DFT results

HZO in Pc, #7, complex formed by Zr-site Al and Hf-site La, polar orthorhombic phase, Hf and Zr in alternate (001) planes, charge -1, spin 1/2, about C1 symmetry, nucleus: Hf with 7 O at 2.05 to 2.27 Å, 2.11 Å from the atom with the most spin by hybrid DFT (HSE06) (remark: this charge is never the stable one; the isotropic part lacks core polarization) => ¹⁷⁷Hf Fermi contact hyperfine interaction -23.7 MHz, dipolar ¹⁷⁷Hf hyperfine coupling constant T (A∥ = a_iso + 2T) 0.47 MHz
m-hafnium dioxide, complex formed by O-site S and Hf-site Si, charge -1, spin 1/2, on the O site with 4 Hf at a mean 2.20 Å, about C1 symmetry, nucleus: Hf with 6 O at 2.03 to 2.21 Å and 1 S at 2.50 Å, 4.33 Å from the atom with the most spin by r2SCAN on HSE06 geometries (remark: this charge is never the stable one; the isotropic part lacks core polarization) => ¹⁷⁷Hf Fermi contact hyperfine interaction 38.7 MHz, dipolar ¹⁷⁷Hf hyperfine coupling constant T (A∥ = a_iso + 2T) 4.32 MHz
hafnium orthosilicate in I41/amd, #141, complex formed by antisite Si on the Hf sublattice and a Hf vacancy, charge -1, spin 1/2, about C1 symmetry, nucleus: Hf with 8 O at 2.08 to 2.30 Å, 4.24 Å from the atom with the most spin by PBEsol on HSE06 geometries (remark: the isotropic part lacks core polarization) => ¹⁷⁷Hf Fermi contact hyperfine interaction -1.51 MHz, dipolar ¹⁷⁷Hf hyperfine coupling constant T (A∥ = a_iso + 2T) 0.15 MHz
theta-aluminium oxide in C2/m, #12, complex formed by Al-site Hf and Al-site Si, charge -1, spin 1/2, on the Al site with 4 O at a mean 1.77 Å and the Al site with 6 O at a mean 1.93 Å, about Cs symmetry, nucleus: Hf with 6 O at 2.03 to 2.35 Å, part of the defect and with the most spin by hybrid DFT (HSE06) (remark: hardly checked against measurements for such a metal; the orbital term is left out, and may be large; the isotropic part lacks core polarization) => ¹⁷⁷Hf Fermi contact hyperfine interaction 55.0 MHz, dipolar ¹⁷⁷Hf hyperfine coupling constant T (A∥ = a_iso + 2T) 11.7 MHz
bixbyite indium sesquioxide, complex formed by In-site Hf and an In vacancy, charge -1, spin 1/2, on the In site with 6 O at a mean 2.18 Å and the In site with 6 O at a mean 2.19 Å, about C1 symmetry, nucleus: Hf with 6 O at 1.97 to 2.24 Å, part of the defect, 5.39 Å from the atom with the most spin by PBEsol on HSE06 geometries (remark: this charge is never the stable one; the isotropic part lacks core polarization) => ¹⁷⁷Hf Fermi contact hyperfine interaction -0.35 MHz, dipolar ¹⁷⁷Hf hyperfine coupling constant T (A∥ = a_iso + 2T) 0.01 MHz